Calculated properties

Compound, Symmetry, Case, Theory, Remark, Result
Mo(CO)2* → Mo(CO)* + CO* on Mo(321) precovered with 10.8 N atoms/nm², -, simulation cell of 1.11 nm² in the surface plane, r2SCAN+rVV10//rev-vdW-DF2, "this method puts whole depositions too far uphill; the surface itself rearranges; the layer rearranges into a higher form than its reference, and a lower one may exist; the layer rearranges into a lower form than its reference; the layer has a lower arrangement that the search missed; the search may have missed a lower arrangement of the layer", "surface reaction energy ΔE, each adsorbate in its own cell -0.39 eV"
TiSi2, Cmcm, "hydrogen trapped by the silicon vacancy, lowest-energy V_Si site, H coordination: 3 Ti + 3 Si, incl. E_f(V_Si), μ_H from H2(g), μ_Si from pure Si", RPBE on rescaled r2SCAN geometries, not checked against measurements, dissolution energy neglecting zero-point vibrations 0.95 eV; E_sol incl. r2SCAN ZPE 0.96 eV
Si(001)-(2×1):H, -, "reaction SiCl2(g) + H* → SiHCl2* (insertion in a surface bond) at a surface Ge atom next to Ge, 2.36 nm² slab cell", r2SCAN+rVV10, -, d(Si–Ge) at the TS (bond formed) 2.44 Å; d(Si–H) at the TS (bond formed) 1.64 Å; d(Ge–H) at the TS (bond cleaved) 1.98 Å; lower bound on ν_imag at the transition state 421 1/cm
SiH2N(CH3)2(a) → N(CH3)2(a) + SiH2(a) on the (110) face of CsCl-prototype RuSi terminated by both Ru and Si, -, -, harmonic transition-state theory on rev-vdW-DF2, this method missed its lab check on barriers; the saddle has no imaginary mode on a rigid slab, "base-10 logarithm of the forward reaction rate constant in s⁻¹ at 200 °C 1.5; base-10 logarithm of the forward reaction rate constant in s⁻¹ at 300 °C 3.6; base-10 logarithm of the forward reaction rate constant in s⁻¹ at 400 °C 5.1; log10 kb (s⁻¹ per site, unit coverages) at 300 °C 11.4"
antiphase boundary on (0 0 1) with displacement vector 1/2[1 -1 0] in L12 Al3Sc, -, -, PBEsol + Landauer transport, the same calculation in r2SCAN missed its lab check on pure metals' clean boundaries, specific resistance (resistance × area) 1.76 fΩ m²; mean electron reflectivity 50.6 %; specific Landauer conductance (per unit area) 0.2881 ×10¹⁵ S/m²
reaction Mo((CH3)3CN)2(N(CH3)2)2* → Mo(CH3C(CH2)(CH3)N)((CH3)3CN)(N(CH3)2)2* + H* on Si-terminated hexagonal MoSi2(10-11), -, -, rev-vdW-DF2, "a lower path, on which other bonds change too, may exist", "dTS(C-H), breaking bond 1.41 Å; magnitude of the imaginary vibrational wavenumber at the saddle point, slab kept rigid 1220 1/cm; net Bader charge of the adsorbate at the transition state -2.33 e; ZPE difference between transition state and initial state -0.25 eV"
the aqueous cleavage of the Si-O bond of Si(CH3)(OH)2-OSiH3 (a cluster model of a low-k organosilicate) by HO2⁻ (keeping its O-O bond), -, "3 further explicit waters, etchant at 1 mol/L, associative path", B3LYP-D4/C-PCM, this method missed its lab check, free-energy increase ΔG at 25 °C between the two states identified by ωB97M-V as setting the barrier 76.5 kJ mol⁻¹
"SiCl3CH2CHCH2* ⟶ SiCl2CH2CHCH2* + Cl* at the Si-terminated (011) facet of RhSi (MnP structure type, lattice constants b < a < c)", -, -, RPBE//rev-vdW-DF2, not checked against measurements, "surface reaction energy ΔE, each adsorbate in its own cell -0.87 eV"
free-standing (100) film of 4 cation layers cut from body-centred tetragonal (P42/mnm) GaN, -, "Miller indices referred to a 5.5 × 5.5 × 3.2 Å cell, clean surface", r2SCAN+rVV10, not checked against measurements, "cation layer 1–2 spacing (surface layer = 1, avg. of both sides) 2.614 Å; cation layer 2–3 spacing (surface layer = 1, avg. of both sides) 2.685 Å"
InF3(01-12), -, "ligand transfer F* + SiHCl(CH3)2 → Cl* + SiHF(CH3)2, which hands Cl to a top In atom (originally bonded to 6 F), lateral cell area of 1.17 nm²", transition-state theory on HSE06-D3(BJ)//r2SCAN+rVV10, r2SCAN+rVV10 missed its lab check on barriers, "log10 r (r in s⁻¹ per free site) from the gas phase at 1 Torr, 150 °C 3.8; log10 r (r in s⁻¹ per free site) from the gas phase at 1 Torr, 250 °C 3.4; log10 r (r in s⁻¹ per free site) from the gas phase at 1 Torr, 350 °C 3.1; log10(k/s⁻¹) from the adsorbed state at 150 °C 10.6; log10(k/s⁻¹) from the adsorbed state at 250 °C 11.2; log10(k/s⁻¹) from the adsorbed state at 350 °C 11.5"
ZnSe, F-43m, "Ag on Zn's site at the coherent twin boundary on (111), a rotation twin, charge -1", r²SCAN, not checked against measurements, "dopant segregation energy at the site closest to the fault plane, taken from the side of the polar fault with the lower dopant energy, negative values meaning segregation is favored -0.009 eV"
amorphous InGaZnO4 of low density (5.24 g/cm³), -, "Ga atom (neighbours O at 1.81, 1.91 and 1.92 Å; nearest metal Zn at 2.75 Å; 1.82 Å from the defect) with the most spin in its sphere at an O vacancy (charge +1; the missing O was bonded to 2 Ga and 1 Zn; nearest metals Ga at 1.8 Å, Ga at 1.8 Å, Zn at 2.1 Å, Zn at 2.9 Å and Zn at 3.6 Å)", r²SCAN, not checked against measurements; a learned potential made the glass; the structure isn't a minimum in HSE06; this method's Ga and In couplings were 30 to 70% too small in two measured radicals; the isotropic part lacks core polarization; this form is never the stable one in HSE06, a_iso for ⁶⁹Ga 2490 MHz; ⁶⁹Ga principal hyperfine coupling (smallest in magnitude) 2412 MHz; intermediate-magnitude principal component of the gallium-69 hyperfine interaction 2413 MHz; ⁶⁹Ga hyperfine coupling Azz (largest-magnitude principal value) 2644 MHz
"TiO2(001) (anatase, hydroxylated, terminal OH at 4.7 nm⁻²)", -, "surface O atom (bonded to Ti, and to Ti of the adsorbate; level with the adsorbate-free surface's top heavy atom; one of 2 alike) beside the adsorbed product of the step O-H* + O-TiCl3* → (O)2TiCl2* + HCl (earlier: TiCl4 binds at O-H and loses Cl as HCl), surface coverage 0.78 nm⁻²", HSE06 ΔSCF on r2SCAN+rVV10 geometries, "its lab check passed, but had no case like this; the real surface's full reconstruction is left out; the product may have lower forms", "EB(O 1s) (adsorbate-free surface E_vac = 0, calibrated to one experimental line) 536.10 eV; O 1s binding energy shift relative to the substrate peak 0.35 eV"
Ta3AlC2 MAX phase, -, -, LAK, not checked against measurements, "total Fermi surface area, summed over both spins 3.48 Å⁻²; average Fermi velocity 5.02 ×10⁵ m/s; electronic density of states at the Fermi energy, N(EF) 0.0583 states/(eV atom)"
SiC, P6_3mc, "single Shockley fault with Zhdanov notation (4,2) on (0001), polytype 6H, Zhdanov indices towards the silicon face, free electron carrier density 10×10²⁰ cm^-3", r²SCAN, -, dilatation normal to the fault plane 0.00 Å
single gas-phase pair of neutral He and Lu atoms, -, "lowest electronic state found, relative to the separated-atom limit", scalar-relativistic MP2, not checked against measurements, interatomic potential energy U(r) at r = 1.4 Å 4.698 eV; interatomic potential energy U(r) at r = 1.5 Å 3.259 eV; interatomic potential energy U(r) at r = 1.6 Å 2.331 eV; interatomic potential energy U(r) at r = 3.25 Å 0.088 eV
gaseous Rh(NMe2)2, -, name: bis(dimethylamido)rhodium, ωB97X-D3(BJ), -, zero-point energy correction 4.475 eV
a-InGaZnO (In:Ga:Zn = 10:1:1), -, "Ga atom (bonded to 4 O; 3.46 Å from the defect) at interstitial H (charge -1; as a hydroxyl; nearest metals Ga at 2.4 Å, In at 2.4 Å, Zn at 2.6 Å, In at 2.8 Å and In at 3.1 Å)", r²SCAN, "such values missed their lab check; a learned potential made the glass; metals trap two of the electrons, and in HSE06 such forms are almost never as stable as charge +1; includes a lasting rearrangement of the glass; the sign means little, as η is near 1", ⁷¹Ga quadrupole coupling C_Q (eQV_zz/h) -16.6 MHz; EFG tensor asymmetry 0.99
zinc-blende InSb, F-43m, interstitial Fe, r2SCAN+rVV10, -, iron Bader net charge at a total defect charge of +2 0.58 e; iron Bader net charge at a total defect charge of +1 0.36 e
"a single Cu adatom at an A step (with a square microfacet), with Ru in every second site of its edge, of Cu(111)", -, -, transition-state theory on RPBE with PBEsol's prefactor, "the same calculation in r2SCAN+rVV10 missed its lab check on barriers; the added element's arrangement is assumed; the prefactor is assumed, and may be tenfold off; only a scale, as the barrier is under 3 kT", Γex per path for step descent at 400 °C 1.3e+11 s⁻¹
ordinary bond between two Si atoms near the boundary between SiO2 and Si0.5Ge0.5(001) epitaxially strained to Si, -, "1.6 Å into the Si0.5Ge0.5 from interface 1, total charge 0, reaction: Si-Si + H2 → Si-H + H-Si", HISS + transition-state theory with a kT/h prefactor, one path at one site in one model; not checked against measurements, zero-point-corrected log10 of the reverse reaction rate in s⁻¹ at 125 °C -9.8; zero-point-corrected log10 of the reverse reaction rate in s⁻¹ at 400 °C -0.3
"gallium zinc oxide (amorphous, 5 Ga per 1 Zn)", -, "O atom (bonded to 2 Ga and 1 Zn; 3.14 Å from the defect) at an O vacancy (charge 0; the missing O was bonded to 3 Ga; nearest metals Ga at 1.5 Å, Ga at 1.9 Å, Ga at 2.5 Å, Ga at 3.1 Å and Ga at 3.5 Å)", HSE06 on r2SCAN geometries, such values missed their lab check; a learned potential made the glass, NQCC C_Q for ¹⁷O 2.16 MHz
Cu adatom on Al/Cu-terminated D513 Cu2Al3(11-20), -, bulk-terminated surface, PBEsol + transition-state theory with r2SCAN vibrations, the same calculation in r2SCAN missed its lab check on pure metals' adatoms; this ideal face wouldn't be stable in equilibrium; the path runs obliquely to this direction, log10 of the defect diffusivity perpendicular to [001] in cm²/s at 300 °C -16.6
reaction Ru(PF3)5(g) + 15/2 H2(g) + 5 NH3(g) → Ru(s) + 5/2 N2(g) + 5 PH3(g) + 15 HF(g), -, -, RPBE//rev-vdW-DF2, "this method missed its lab check, putting depositions too far uphill", "reaction energy without zero-point or thermal corrections 10.69 eV; Gibbs reaction energy at 200 °C, all gases at 1 bar each 2.99 eV; Gibbs reaction energy at 300 °C, all gases at 1 bar each 1.51 eV; Gibbs reaction energy at 400 °C, all gases at 1 bar each 0.04 eV"